According to r²SCAN on r²SCAN+rVV10 geometries, a Mo atom (in Cl3MoO; bonded to O and 3 Cl, and to 3 Rh of the surface) of the adsorbed product of the step MoOCl4 → MoOCl3* + Cl* on bare Rh(111) (coverage 1.01 per nm²) (remark: the product may have lower forms) has a Q$_{Bader}$ of Mo (ground state) of 1.81 e, a Mo Bader charge (core-hole state, incl. hole charge) of 1.39 e and an adsorbate Bader electron gain in the core-hole state (overstates charge transfer) of 1.19.

According to r²SCAN on r²SCAN+rVV10 geometries, a surface Mo atom (bonded to H, 2 O and 10 Mo; 1.1 Å below the adsorbate-free surface's top heavy atom) beside reacted SiH2(NEt2)2 (split into C8H21N2Si (on O) and H (on Mo)) on Mo(110)-(2×1) with 0.5 ML of O in threefold hollow sites (surface concentration Γ = 0.55 nm⁻²) (remark: other products may be lower) has a Q$_{Bader}$ of Mo (ground state) of 0.61 e and a Mo Bader charge (core-hole state, incl. hole charge) of 0.15 e.

At the r2SCAN level, a substitutional Mo impurity at the W site paired with a H interstitial in 2H-tungsten(IV) selenide (2H polytype, at the measured lattice, charge +1, atom: Mo with 6 Se at 2.52 to 2.53 Å, part of the defect) shows a QTAIM atomic charge of Mo in the ground state of 0.99 e.

According to r²SCAN on r²SCAN+rVV10 geometries, a Mo atom (bonded to 2 O and 2 Cl, and to 2 F of the surface) of intact adsorbed MoO2Cl2 on AlN(10-10), with one F on each top Al and one H on each top N (surface concentration Γ = 1.08 nm⁻²) has a Q$_{Bader}$ of Mo (ground state) of 2.51 e, a Mo Bader charge (core-hole state, incl. hole charge) of 2.26 e and an adsorbate Bader electron gain in the core-hole state (overstates charge transfer) of 0.13.

According to r2SCAN, amorphous GeS$_{2}$ with one added Mo atom (charge: +1, configurational average over supercells) (remark: a learned potential made the glass; the guest binds to a flaw of the glass in some cells) has a Bader atomic charge of Mo at the migration starting point of 1.40 e, a total spin moment at the initial state (IS) of the hop of 3 Bohr magnetons, a first-neighbor distance of Mo at the starting point of the migration path of 2.38 Å and an E$_{strain}$(IS) of the amorphous host, migration of 2.77 eV.

According to r2SCAN, vacancy-mediated migration of Mo in cubic platinum dialuminide (space group Fm-3m, #225) (substitutional on the Al site, paired with V_Al) has a molybdenum Bader net charge in the minimum-energy state of -0.63 e, a local magnetic moment on Mo in the most stable configuration of 0 Bohr magnetons, a relaxation volume Ω$_{rel}$ of the lowest-energy state of -5.7 Å³, a d$_{min}$(Mo-Al) in the lowest-energy configuration of 2.61 Å and a d$_{min}$(Mo-Pt) in the lowest-energy configuration of 2.87 Å.

According to r2SCAN, interstitial Mo in Nb4N3 (space group I4/mmm) has a net Bader charge of molybdenum of -0.05 e, an atomic magnetic moment of molybdenum of 0 Bohr magnetons, a trace of the relaxation volume tensor of 18.5 Å³, a nearest Mo–N separation of 2.28 Å and a nearest Mo–Nb separation of 2.34 Å.

At the r2SCAN level, Mo diffusing interstitially in tetragonal Ta$_{4}$N$_{5}$ (space group I4/m, #87) shows a Bader charge on Mo at the saddle point of 1.17 e, a local magnetic moment on Mo in the transition state of 0 Bohr magnetons, a relaxation volume ΔV$_{rel}$ at the transition state of 16.1 Å³, a nearest molybdenum-nitrogen distance at the transition state of 2.12 Å and a nearest molybdenum-tantalum distance at the transition state of 2.72 Å.

According to r2SCAN, a Mo atom (bonded to 1 O at 2.07 Å and 8 Mo at 2.58 to 3.23 Å; 2.5 Å from the defect's centre; in the electrode's outer plane) at an O vacancy (1.2 Å outside the electrode's outer plane) in a stack of amorphous Al2O3 between Mo(110) electrodes with 6.2 more O per nm² (remark: one small model of the interface; the stack has a lower, rebuilt form) has a topological (Bader) charge of Mo in the ground state of 0.29 e.